orthorhombic CuHgInTe3 (C222_1, #20), temperature: 300, mass of: Hg, mass: 89.2
functional: Boltzmann equation in r2SCAN, with Hg's mass set to 89.2
remark: without scattering by electrons
b-axis lattice thermal conductivity at room temperature (BTE, r2SCAN) with the atomic mass of one element changed: 2.72 W/(m K)
lattice thermal conductivity along the c axis at room temperature (BTE, r2SCAN, one element's mass modified): 2.81 W/(m K)

rhombohedral Sc2SiTe (R-3m, #166), temperature: 300, mass of: Te, mass: 28.1
functional: Boltzmann equation in r2SCAN, with Te's mass set to 28.1
remark: without scattering by electrons; metallic, and in good metals electrons carry most of the heat; the lattice part leaves out scattering by electrons, so may be too high
b-axis lattice thermal conductivity at room temperature (BTE, r2SCAN) with the atomic mass of one element changed: 19.48 W/(m K)
lattice thermal conductivity along the c axis at room temperature (BTE, r2SCAN, one element's mass modified): 17.31 W/(m K)

spinel CoCr2O4 (Fd-3m, #227), temperature: 300, mass of: Cr, mass: 69.7
functional: Boltzmann equation in r2SCAN, with Cr's mass set to 69.7
remark: without scattering by spins
b-axis lattice thermal conductivity at room temperature (BTE, r2SCAN) with the atomic mass of one element changed: 50.21 W/(m K)
lattice thermal conductivity along the c axis at room temperature (BTE, r2SCAN, one element's mass modified): 50.21 W/(m K)

trigonal Er2SiBr2 (P-3m1, #164), temperature: 300, mass of: Si, mass: 72.6
functional: Boltzmann equation in r2SCAN+rVV10, with Si's mass set to 72.6
remark: without scattering by electrons
b-axis lattice thermal conductivity at room temperature (BTE, r2SCAN) with the atomic mass of one element changed: 8.15 W/(m K)
lattice thermal conductivity along the c axis at room temperature (BTE, r2SCAN, one element's mass modified): 0.82 W/(m K)

fluorite-type YbF2, temperature: 300, mass of: Yb, mass: 152.0
functional: Boltzmann equation in r2SCAN, with Yb's mass set to 152
remark: without scattering by electrons
b-axis lattice thermal conductivity at room temperature (BTE, r2SCAN) with the atomic mass of one element changed: 4.56 W/(m K)
lattice thermal conductivity along the c axis at room temperature (BTE, r2SCAN, one element's mass modified): 4.56 W/(m K)

tetragonal CaFeO4 (I4_1/a, #88), temperature: 300, mass of: Ca, mass: 87.6
functional: Boltzmann equation in r2SCAN, with Ca's mass set to 87.6
remark: without scattering by spins
b-axis lattice thermal conductivity at room temperature (BTE, r2SCAN) with the atomic mass of one element changed: 3.10 W/(m K)
lattice thermal conductivity along the c axis at room temperature (BTE, r2SCAN, one element's mass modified): 1.85 W/(m K)

Gd5Y3O12 (I212121), temperature: 300, grain: 20, mass of: Gd, mass: 88.9
functional: Boltzmann equation in r2SCAN, with Gd's mass set to 88.9
remark: without scattering by spins
b-axis lattice thermal conductivity at room temperature (BTE, r2SCAN) with the atomic mass of one element changed: 11.56 W/(m K)
lattice thermal conductivity along the c axis at room temperature (BTE, r2SCAN, one element's mass modified): 11.43 W/(m K)
orientationally averaged lattice thermal conductivity κ_lat with boundary scattering in 20 nm grains and the mass of one element changed (r²SCAN-BTE, T = 300 K): 3.49 W/(m K)

Zr8O2N3 (R-3m), temperature: 300, mass of: O, mass: 21.0
functional: Boltzmann equation in r2SCAN, with O's mass set to 21
remark: without scattering by electrons; metallic, and in good metals electrons carry most of the heat; the lattice part leaves out scattering by electrons, so may be too high
b-axis lattice thermal conductivity at room temperature (BTE, r2SCAN) with the atomic mass of one element changed: 17.94 W/(m K)
lattice thermal conductivity along the c axis at room temperature (BTE, r2SCAN, one element's mass modified): 11.24 W/(m K)

monoclinic HgRuO4 (P2/c, #13), temperature: 300, mass of: Hg, mass: 65.4
functional: Boltzmann equation in r2SCAN+rVV10, with Hg's mass set to 65.4
remark: without scattering by electrons or spins
b-axis lattice thermal conductivity at room temperature (BTE, r2SCAN) with the atomic mass of one element changed: 1.82 W/(m K)
lattice thermal conductivity along the c axis at room temperature (BTE, r2SCAN, one element's mass modified): 7.39 W/(m K)

hexagonal Sc2InO (P6_3/mmc, #194), temperature: 300, mass of: O, mass: 45.0
functional: Boltzmann equation in r2SCAN, with O's mass set to 45
remark: without scattering by electrons; metallic, and in good metals electrons carry most of the heat; the lattice part leaves out scattering by electrons, so may be too high
b-axis lattice thermal conductivity at room temperature (BTE, r2SCAN) with the atomic mass of one element changed: 10.94 W/(m K)
lattice thermal conductivity along the c axis at room temperature (BTE, r2SCAN, one element's mass modified): 6.21 W/(m K)

TlDy3Te2 (Immm), temperature: 300, mass of: Te, mass: 32.0
functional: Boltzmann equation in r2SCAN, with Te's mass set to 32
remark: without scattering by electrons; metallic, and in good metals electrons carry most of the heat; the lattice part leaves out scattering by electrons, so may be too high
b-axis lattice thermal conductivity at room temperature (BTE, r2SCAN) with the atomic mass of one element changed: 20.89 W/(m K)
lattice thermal conductivity along the c axis at room temperature (BTE, r2SCAN, one element's mass modified): 6.56 W/(m K)

Sc2GeSe (I41/amd), temperature: 300, mass of: Se, mass: 32.0
functional: Boltzmann equation in r2SCAN, with Se's mass set to 32
remark: without scattering by electrons; metallic, and in good metals electrons carry most of the heat; the lattice part leaves out scattering by electrons, so may be too high
b-axis lattice thermal conductivity at room temperature (BTE, r2SCAN) with the atomic mass of one element changed: 24.99 W/(m K)
lattice thermal conductivity along the c axis at room temperature (BTE, r2SCAN, one element's mass modified): 15.69 W/(m K)

MgVO3 (Cmcm), temperature: 300, mass of: Mg, mass: 182.4
functional: Boltzmann equation in r2SCAN, with Mg's mass set to 182.4
remark: without scattering by spins
b-axis lattice thermal conductivity at room temperature (BTE, r2SCAN) with the atomic mass of one element changed: 6.63 W/(m K)
lattice thermal conductivity along the c axis at room temperature (BTE, r2SCAN, one element's mass modified): 11.11 W/(m K)

BaGd2O4 (Pnma), temperature: 300, mass of: Ba, mass: 87.6
functional: Boltzmann equation in r2SCAN, with Ba's mass set to 87.6
remark: without scattering by spins
b-axis lattice thermal conductivity at room temperature (BTE, r2SCAN) with the atomic mass of one element changed: 7.47 W/(m K)
lattice thermal conductivity along the c axis at room temperature (BTE, r2SCAN, one element's mass modified): 3.06 W/(m K)

monoclinic CrAsSe3 (C2/m, #12), temperature: 300, mass of: As, mass: 31.0
functional: Boltzmann equation in r2SCAN+rVV10, with As's mass set to 31
remark: without scattering by spins
b-axis lattice thermal conductivity at room temperature (BTE, r2SCAN) with the atomic mass of one element changed: 7.42 W/(m K)
lattice thermal conductivity along the c axis at room temperature (BTE, r2SCAN, one element's mass modified): 6.99 W/(m K)

Y2Mn2O7 (Fd-3m), temperature: 300, mass of: Y, mass: 175.0
functional: Boltzmann equation in r2SCAN, with Y's mass set to 175
remark: without scattering by spins
b-axis lattice thermal conductivity at room temperature (BTE, r2SCAN) with the atomic mass of one element changed: 5.60 W/(m K)
lattice thermal conductivity along the c axis at room temperature (BTE, r2SCAN, one element's mass modified): 5.60 W/(m K)

trigonal Ag2CrO2 (P-3m1, #164), temperature: 300, mass of: Ag, mass: 300.0
functional: Boltzmann equation in r2SCAN, with Ag's mass set to 300
remark: without scattering by electrons or spins; metallic, and in good metals electrons carry most of the heat; the lattice part leaves out scattering by electrons, so may be too high
b-axis lattice thermal conductivity at room temperature (BTE, r2SCAN) with the atomic mass of one element changed: 21.54 W/(m K)
lattice thermal conductivity along the c axis at room temperature (BTE, r2SCAN, one element's mass modified): 2.06 W/(m K)

Cr2F5 (C2/c), temperature: 300, mass of: F, mass: 1.0
functional: Boltzmann equation in r2SCAN, with F's mass set to 1
remark: without scattering by spins
b-axis lattice thermal conductivity at room temperature (BTE, r2SCAN) with the atomic mass of one element changed: 24.24 W/(m K)
lattice thermal conductivity along the c axis at room temperature (BTE, r2SCAN, one element's mass modified): 23.41 W/(m K)

monoclinic Cu2HgIn2S5 (Cm, #8), temperature: 300, mass of: Hg, mass: 112.4
functional: Boltzmann equation in r2SCAN, with Hg's mass set to 112.4
remark: without scattering by electrons
b-axis lattice thermal conductivity at room temperature (BTE, r2SCAN) with the atomic mass of one element changed: 2.62 W/(m K)
lattice thermal conductivity along the c axis at room temperature (BTE, r2SCAN, one element's mass modified): 1.74 W/(m K)

tetragonal Ga2PbTe (I-42d, #122), temperature: 300, mass of: Ga, mass: 114.8
functional: Boltzmann equation in r2SCAN+rVV10, with Ga's mass set to 114.8
remark: without scattering by electrons; metallic, and in good metals electrons carry most of the heat; the lattice part leaves out scattering by electrons, so may be too high
b-axis lattice thermal conductivity at room temperature (BTE, r2SCAN) with the atomic mass of one element changed: 3.75 W/(m K)
lattice thermal conductivity along the c axis at room temperature (BTE, r2SCAN, one element's mass modified): 3.19 W/(m K)

monoclinic Zr3Te4S2 (C2/m, #12), temperature: 300, mass of: S, mass: 127.6
functional: Boltzmann equation in r2SCAN+rVV10, with S's mass set to 127.6
remark: without scattering by electrons; metallic, and in good metals electrons carry most of the heat; the lattice part leaves out scattering by electrons, so may be too high
b-axis lattice thermal conductivity at room temperature (BTE, r2SCAN) with the atomic mass of one element changed: 7.75 W/(m K)
lattice thermal conductivity along the c axis at room temperature (BTE, r2SCAN, one element's mass modified): 0.94 W/(m K)

K2MnCr2S6 (C2/m), temperature: 300, mass of: K, mass: 137.3
functional: Boltzmann equation in r2SCAN, with K's mass set to 137.3
remark: without scattering by spins
b-axis lattice thermal conductivity at room temperature (BTE, r2SCAN) with the atomic mass of one element changed: 5.87 W/(m K)
lattice thermal conductivity along the c axis at room temperature (BTE, r2SCAN, one element's mass modified): 1.75 W/(m K)

K2MnSe2 (Ibam), temperature: 300, mass of: K, mass: 87.6
functional: Boltzmann equation in r2SCAN+rVV10, with K's mass set to 87.6
remark: without scattering by spins
b-axis lattice thermal conductivity at room temperature (BTE, r2SCAN) with the atomic mass of one element changed: 0.75 W/(m K)
lattice thermal conductivity along the c axis at room temperature (BTE, r2SCAN, one element's mass modified): 1.74 W/(m K)

hexagonal Sc3InN2 (P6_3/mmc, #194), temperature: 300, mass of: In, mass: 45.0
functional: Boltzmann equation in r2SCAN, with In's mass set to 45
remark: without scattering by electrons; metallic, and in good metals electrons carry most of the heat; the lattice part leaves out scattering by electrons, so may be too high
b-axis lattice thermal conductivity at room temperature (BTE, r2SCAN) with the atomic mass of one element changed: 19.38 W/(m K)
lattice thermal conductivity along the c axis at room temperature (BTE, r2SCAN, one element's mass modified): 7.11 W/(m K)